With DFT-r2SCAN, we obtain for tetragonal BaBiCuF7 [P4/nmm] a mean atomic volume of 14.4 A^3/atom.
Calculations on tetragonal Ti4MnIn2Al [P4/mmm] with DFT-r2SCAN yield a ρ of 5.95 g/cm³, an E_compound − E_competing phases of 16 meV per atom, an E_coh per atom of 4.09 eV/atom and a total density of states (TDOS) at E_F of 0.29 per eV per atom.
With r2SCAN+U, we obtain for monoclinic Fe3GaO4F4 [Pm] a mean atomic volume of 10.8 A^3/atom.
Calculations on CsF3 [I4/mcm] with DFT-r2SCAN yield a ρ of 3.80 g/cm³ and an E_coh per atom of 2.39 eV/atom.
With r2SCAN+rVV10, we obtain for triclinic Cd2AsSe4F [P1] a calculated smallest direct band-gap energy E_g,dir of 1.12 eV.
With DFT-r2SCAN, we obtain for monoclinic CuAl2PN4 [Pc] a ρ of 4.24 g/cm³, an E_compound − E_competing phases of 48 meV per atom and an E_coh per atom of 5.16 eV/atom.
Calculations on monoclinic Sr2YBiSe5 [C2/m] with DFT-r2SCAN yield a ρ of 5.04 g/cm³, an E_compound − E_competing phases of 17 meV per atom and an E_coh per atom of 4.29 eV/atom.
With harmonic phonons in HSE06 (as a correction to r2SCAN's), we obtain for orthorhombic Cs3SmSb2 [Ibam] a wavenumber of the lowest-lying q = 0 optical phonon at the HSE06 level (negative for an unstable mode) of 24 cm^-1, a HSE06 hybrid-functional frequency of the top Gamma-point mode excluding the LO shift of 153 cm^-1, a lowest phonon frequency at cell-doubling wavevectors (HSE06, negative if imaginary) of 11 cm^-1, a HSE06 imaginary soft-mode frequency (most negative value, 0 if none) of 0 cm^-1, a maximum phonon frequency (HSE06) of 156 cm^-1 and a ⟨ω_ph⟩ (HSE06) of 66 cm^-1.